First-principles data

The reaction Hthd → thd* + H* (by O-H scission; Hthd = 2,2,6,6-tetramethyl-3,5-heptanedione (enol)) on bare Ru(0001) surface (supercell area of 1.57 nm²) was studied in optB88-vdW//r2SCAN+rVV10 (remark: not checked against measurements), where its reaction energy before product desorption, relative to the separated reactants, with the surface annealed equals -2.35 eV.